First-principles data

crystal & case & theory & remark & result \\
\hline
H2 adsorbed on bare In0.5Ga0.5As(110) & coverage 0.69 per nm², intact & r²SCAN+rVV10 & this method missed its lab check; the alloy is an ordered stand-in & adsorption energy (negative if bound) -0.09 eV \\
CO at the β-Si3N4(0001) surface, 6.0 Si–H bonds and 6.0 NH per nm² & coverage 0.67 per nm², intact & rev-vdW-DF2//r²SCAN+rVV10 & not checked against measurements & adsorption energy (negative if bound) -0.13 eV \\
Ir(C2H4)2(O2C5H7) adsorbed on Zn-precovered Ir(111) at 15.5 Zn nm⁻² & 1.61 nm² cell, acac: acetylacetonate & rev-vdW-DF2 & this method missed its lab check on clean surfaces & adsorption energy (negative if bound) -0.83 eV \\
RhF6 adsorbed on Al/Rh-terminated RhAl(110) precovered with 4.0 C2H5 per nm² & 1.01 nm² cell & RPBE//rev-vdW-DF2 & the same calculation in rev-vdW-DF2 missed its lab check on clean surfaces; the layer rearranges into a higher form than its reference, and a lower one may exist; an adsorbed state may be short-lived; it may split as it lands & adsorption energy (negative if bound) -4.68 eV \\
Rh(CH2CHCH2)3 adsorbed on Rh(111) precovered with 3.8 I per nm² & 1.57 nm² cell & rev-vdW-DF2 & this method missed its lab check on clean surfaces & adsorption energy (negative if bound) -1.10 eV \\
N2H4 on Mo(321) with 7.2 preadsorbed Cl atoms per nm² & 1.11 nm² cell & optB88-vdW//rev-vdW-DF2 & the same calculation in rev-vdW-DF2 missed its lab check on clean surfaces & adsorption energy (negative if bound) -1.81 eV; change in adsorption energy from the clean surface (positive if weaker) 0.04 eV \\
TaCl5 adsorbed on Si-terminated TaSi2(10-12) precovered with 17.7 Ta per nm² & 1.53 nm² cell & RPBE//rev-vdW-DF2 & the same calculation in rev-vdW-DF2 missed its lab check on clean surfaces; the surface itself rearranges; an adsorbed state may be short-lived; it may split as it lands; the layer has a lower arrangement that the search missed & adsorption energy (negative if bound) -4.68 eV; change in adsorption energy from the clean surface (positive if weaker) -4.62 eV \\
adsorbed Ta(CH3)3Cl2 on the Al-terminated (110) surface of Al3Ta at a preadsorbed Al coverage of 17.2 atoms nm⁻² & 1.4 nm² cell & r²SCAN+rVV10//rev-vdW-DF2 & the same calculation in rev-vdW-DF2 missed its lab check on clean surfaces & adsorption energy (negative if bound) -0.48 eV \\
SiH4 on Ru(10-15) with 5.9 preadsorbed Si atoms per nm² & 1.35 nm² cell & rev-vdW-DF2 & this method missed its lab check on clean surfaces; it may split as it lands & adsorption energy (negative if bound) -1.93 eV \\
SiH2I2 adsorbate on the Si termination of Mo3Si(110) with an existing PF3 adlayer (3.7 PF3 nm⁻²) & 1.35 nm² cell & r²SCAN+rVV10//rev-vdW-DF2 & the same calculation in rev-vdW-DF2 missed its lab check on clean surfaces; the layer rearranges into a higher form than its reference, and a lower one may exist & adsorption energy (negative if bound) -0.97 eV \\
Ti(N(CH3)2)2Cl2 adsorbed on Si-terminated C54-TiSi2(111) precovered with 8.8 Cl per nm² & 1.36 nm² cell & r²SCAN+rVV10//rev-vdW-DF2 & the same calculation in rev-vdW-DF2 missed its lab check on clean surfaces; the surface itself rearranges; the layer rearranges into a lower form than its reference; the search may have missed a lower arrangement of the layer; may include a further rebuilding of the surface & adsorption energy (negative if bound) -0.61 eV \\
NH3 adsorbed on a silicon-terminated NbSi2(10-12) slab precovered with 5.9 nitrogen atoms per nm² & 1.53 nm² cell & rev-vdW-DF2 & this method missed its lab check on clean surfaces; the surface itself rearranges; the layer rearranges into a lower form than its reference; an adsorbed state may be short-lived & adsorption energy (negative if bound) -1.08 eV; change in adsorption energy from the clean surface (positive if weaker) -0.19 eV \\